First-principles data

monoclinic La2Rh2Zn (C2/c), (001) surface, 7.7 Å slab
functional: optB88-vdW
N(E) within ~0.2 eV of E_F: 0.576 states/eV per atom

orthorhombic ordered Hf0.5Ti0.5N (Pmmn)
functional: r2SCAN meta-GGA
N(E) within ~0.2 eV of E_F: 0.344 states/eV per atom

Co3Cu4 (I4mm), (100) surface, 5.0 Å film
functional: r2SCAN meta-GGA
remark: doubtful: the cells may differ in a second way, such as a distortion that only some of them made, so their differences needn't come from the stated change
N(E) within ~0.2 eV of E_F: 0.589 states/eV per atom
spin polarisation near the Fermi level: -41.86 %

orthorhombic InAl4P2As3 (Imm2)
functional: HSE06 hybrid DFT
calculated maximum bandgap in the neighbourhood of the Fermi energy: 1.902 eV
calculated energy of the lowest unoccupied state relative to the highest occupied state: 1.902 eV

tetragonal tantalum tetratelluride (TaTe4) (P4/mcc), tantalum-site vanadium, 1 of 8 replaced
functional: r2SCAN0
total spin magnetic moment of the cell: 2 μB
largest single-site spin moment (m_max): 2.383 μB

GaGeSe (R-3m)
functional: rVV10
average volume per atom: 25.4 Å3/atom

tetragonal SrCu2Si2 (I4/mmm), (100) surface, 8.3 Å slab
functional: HSE06 hybrid DFT
remark: doubtful: it includes the strain energy of another functional's geometry
surface energy per unit area: 1.13 J/m2

rhombohedral Ca4MgIn3 (R-3m), indium-site mercury (HgIn) (14-fold site), 1 of 12 replaced
functional: DFT (PBEsol)
N(E) within ~0.4 eV of E_F: 0.517 states/eV per atom

RuB (I41md)
functional: DFT (PBEsol)
average volume per atom: 10.0 Å3/atom

Mn3Re3Cd2Ge4 (Cmmm)
functional: MACE-MPA-0 (machine-learned potential)
bulk modulus B: 115 GPa

tetragonal Ti2Ta5 (I4/mmm)
functional: SevenNet-l3i5 (machine-learned potential)
average volume per atom: 17.9 Å3/atom

rhombohedral LiAlPb2O6 (R3), lithium-site mercury (HgLi), 1 of 4 replaced
functional: r2SCAN meta-GGA
length of lattice vector a: 5.379 Å
unit cell dimension c: 14.43 Å
average of the 3 shortest interatomic distances from the doping site: 2.193 Å
relative change in mean atomic volume: 5.244 %